Compound	Space group	Case	Theory	Result
Ba4Mn3O7(BO3)	Amm2	at 300 K	r2SCAN+U	median velocity of phonons carrying heat along the best-conducting direction 2.0 km s⁻¹; median heat-carrier lifetime in the most thermally conductive direction 1.1 ps
AgCO3	C2/c	T = 300 K	r²SCAN	median speed of heat-carrying phonons along the lowest-κ direction 1.2 km s⁻¹; median heat-carrier lifetime in the least thermally conductive direction 6.7 ps
ordered W0.5Mo0.5Se1.5S0.5	P3m1	T = 300 K	r2SCAN+rVV10	median velocity of phonons carrying heat along the best-conducting direction 2.4 km s⁻¹; median heat-carrier lifetime in the most thermally conductive direction 53 ps
MgInAlF6	P312	T = 300 K	r²SCAN	median speed of heat-carrying phonons along the lowest-κ direction 1.1 km s⁻¹; median heat-carrier lifetime in the least thermally conductive direction 1.4 ps